Computed values

crystal	case	method	remark	α_iso (static, electronic) [Å3]
gaseous Ge(SiH3)2	name: bis(silyl)germanium	ωB97M-V without VV10//ωB97X-D3(BJ)	not checked against measurements	15.0
gaseous As(OEt)3	name: triethoxyarsine	ωB97M-V without VV10//ωB97X-D3(BJ)	not checked against measurements	17.8
gaseous BI2	name: boron diiodide	ωB97M-V without VV10//ωB97X-D3(BJ)	not checked against measurements	13.1
gaseous GaCl2(Me-amd)	name: dichloro(N,N'-dimethylacetamidinato)gallium	ωB97M-V without VV10//ωB97X-D3(BJ)	not checked against measurements	17.8
gaseous ZnMe(OH)	name: hydroxo(methyl)zinc	ωB97M-V without VV10//ωB97X-D3(BJ)	not checked against measurements	6.30
gaseous PH(OMe)	name: hydrido(methoxo)phosphorus	ωB97M-V without VV10//ωB97X-D3(BJ)	not checked against measurements	6.95
gaseous TaCl5(PH3)	name: pentachloro(phosphine)tantalum	ωB97M-V without VV10//ωB97X-D3(BJ)	not checked against measurements	21.7
gaseous RuCp(allyl)	name: (allyl)(cyclopentadienyl)ruthenium	ωB97M-V without VV10//ωB97X-D3(BJ)	not checked against measurements	18.0
gaseous Zr(NH2)4	name: tetraamidozirconium	ωB97M-V without VV10//ωB97X-D3(BJ)	not checked against measurements	12.3
gaseous TiCp(OH)3	name: (cyclopentadienyl)trihydroxotitanium	ωB97M-V without VV10//ωB97X-D3(BJ)	not checked against measurements	14.8
gaseous Ge(vinyl)2	name: divinylgermanium	ωB97M-V without VV10//ωB97X-D3(BJ)	not checked against measurements	13.3
gaseous Sn(O)Me	name: methyloxotin	ωB97M-V without VV10//ωB97X-D3(BJ)	not checked against measurements	9.99